Simulation summary

Q: What does r²SCAN give for SrZn2 (P6/mmm)?
A: The density of states N(E) averaged over approximately EF ± 0.4 eV is 0.667 states/eV per atom.

Q: What does r2SCAN+rVV10 give for a lead-for-aluminum substitution (next to 10 Al, 1 Mo and 1 Ta) in TaMoCo3Al7 (P1) (substitution level 1/21)?
A: The density of states N(E) averaged over approximately EF ± 0.4 eV is 0.656 states/eV per atom.

Task: estimate the mTASK result for the (110) face of BaSrIn (F-43m) (film thickness 14.4 Å) (remark: doubtful: the run may have ended in a false, metastable or unconverged electronic or spin state).
Answer: WF 2.09 eV

Task: estimate the r2SCAN+rVV10+SOC result for a sulfur-for-arsenic substitution (site 2 of 2) in Ga5N2PAs2 (R3m) (substitution level 1/8) (remark: doubtful).
Answer: substitutional energy -0.88 eV

Q: What does PBEsol+DMFT give for the (11-20) face of FeCo7 (P-6m2) (film thickness 3.7 Å)?
A: The long-time d-shell moment in the paramagnet (maximum over sites) is 2.737 Bohr magnetons and the largest unscreened (instantaneous) d-shell local moment is 2.891 Bohr magnetons.

Q: What does vdW-DF-cx give for a ruthenium-for-bismuth substitution in Bi2Si3O9 (P63/m) (substitution level 1/4)?
A: The net spin magnetic moment per cell is 1 Bohr magnetons and the maximum spin magnetic moment on a single atom is 0.776 Bohr magnetons.

Task: estimate the r²SCAN result for the (010) surface of Sc3P2 (Pnma) (3.7 Å film).
Answer: specific surface energy 1.63 J/m2

Q: What does PBEsol give for a lead-for-gallium substitution (5-fold site) in Ba2CuGa3Al4 (C222) (substitution level 1/9)?
A: The density of states N(E) averaged over approximately EF ± 0.4 eV is 0.357 states/eV per atom.

Task: estimate the BEEF-vdW result for Cu substituting for Ni in Ca4Ni (R-3m) (1 in 7).
Answer: density of states N(E) averaged over approximately EF ± 0.4 eV 0.757 states/eV per atom

Task: estimate the r2SCAN+D3(BJ) result for Bi3SbSeTe5 (Pm).
Answer: mass per unit volume 7.272 g/cm³, average distance from each atom to its closest neighbor 3.035 angstrom, a 7.476 angstrom, unit cell dimension b 4.321 angstrom, c-axis length 10.65 angstrom and β (conventional cell) 103.4 °

Q: What does r²SCAN give for the (001) face of LaRhSi (P213) (film thickness 9.5 Å)?
A: The specific surface energy is 1.43 J/m2.

Q: What does r²SCAN give for the (100) face of Co2PtNi3Al6 (P2/m) (film thickness 6.1 Å)?
A: The maximum spin magnetic moment on a single atom is 1.244 Bohr magnetons.

Q: What does r²SCAN give for neutral antisite calcium on the magnesium sublattice in Ca2MgAu (P4/mmm) (32-atom supercell)?
A: The mean outward NN displacement Δr around the defect is 0.042 angstrom and the maximum host-atom displacement is 0.086 angstrom.

Task: estimate the HSE06 result for BaCa4Te5 (C2/m).
Answer: calculated largest spacing between adjacent energy levels near the Fermi level 2.341 eV and calculated gap between the highest occupied and lowest unoccupied levels 2.341 eV

Task: estimate the r2SCAN+SOC result for the (100) face of ScHf2Si2 (P4/mbm) (film thickness 10.5 Å).
Answer: calculated Eg 0.00 eV

Q: What does PBEsol give for a bismuth-for-tellurium substitution in Mg2CdHgTe4 (I-4) (substitution level 1/16) (remark: doubtful)?
A: The net spin magnetic moment per cell is 1 Bohr magnetons and the maximum spin magnetic moment on a single atom is 0.244 Bohr magnetons.

Task: estimate the r2SCAN+D4 result for a neutral Zn interstitial in Rb2CaZn2Se4 (C2/m) (36-atom cell).
Answer: calculated largest spacing between adjacent energy levels near the Fermi level 1.587 eV and calculated gap between the highest occupied and lowest unoccupied levels 1.587 eV

Task: estimate the PBEsol result for a bismuth-for-tellurium substitution (4-fold site) in SrTe3 (P-421m) (substitution level 1/24).
Answer: a 7.783 angstrom, c-axis length 4.110 angstrom, average bond length at the dopant site (4 nearest neighbors) 3.093 angstrom and volume change per atom -0.386 %

Q: What does PBEsol give for a neutral missing oxygen atom (site 2 of 4) in LaLuNb2O8 (P2) (24-atom supercell)?
A: The calculated largest spacing between adjacent energy levels near the Fermi level is 2.233 eV and the calculated gap between the highest occupied and lowest unoccupied levels is 0.902 eV.

Q: What does r²SCAN give for the (010) face of Ti5In (Amm2) (film thickness 7.3 Å)?
A: The WF is 3.36 eV.

Q: What does r²SCAN give for the (100) face of Mn2Hg5 (P4/mbm) (film thickness 9.7 Å)?
A: The specific surface energy is 0.53 J/m2.

Q: What does r²SCAN give for a carbon-for-nitrogen substitution (site 3 of 8) in InAlN2 (Pm) (substitution level 1/16)?
A: The net spin magnetic moment per cell is 0.998 Bohr magnetons and the maximum spin magnetic moment on a single atom is 0.299 Bohr magnetons.

Task: estimate the r²SCAN result for TaPtCu4 (F-43m).
Answer: density of states N(E) averaged over approximately EF ± 0.4 eV 0.422 states/eV per atom

Q: What does HSE06 give for a two-dimensional (2D) nanosheet of BiSF?
A: The calculated largest spacing between adjacent energy levels near the Fermi level is 2.782 eV and the calculated gap between the highest occupied and lowest unoccupied levels is 2.782 eV.

Q: What does HSE06 give for InAl2P2Sb (I-4m2)?
A: The formation energy from the elements is -0.40 eV atom⁻¹.

Q: What does TM give for Sc8Pt6SnGe (Fmm2)?
A: The volume is 18.9 A^3/atom.

Task: estimate the PBEsol result for Sc substituting for Pt in L12 Pt3Ag (Pm-3m) (1 in 24).
Answer: substitutional energy -3.32 eV

Q: What does LDA give for the (110) surface of SnGe2Se2Te (Cmc21) (5.7 Å film)?
A: The electron affinity is 3.83 eV.

Task: estimate the r2SCAN+SOC result for the (100) face of ZrGa2Al (I-4m2) (film thickness 3.9 Å).
Answer: WF 4.22 eV

Task: estimate the HSE06 result for a neutral As vacancy (site 4 of 4) in Ga4Al3As7 (C2) (56-atom cell, from the pure elements) (remark: doubtful: it includes the strain energy of another functional's geometry).
Answer: energy of formation 4.31 eV

Q: What does r²SCAN give for RbKAuSb (Amm2)?
A: The a is 6.778 angstrom, the unit cell dimension b is 10.76 angstrom and the c-axis length is 7.920 angstrom.

Q: What does PBEsol give for a neutral missing nickel atom (site 2 of 3) in Ir3Ni5 (Cmmm) (32-atom supercell, Ni-rich conditions)?
A: The energy of formation is 1.82 eV.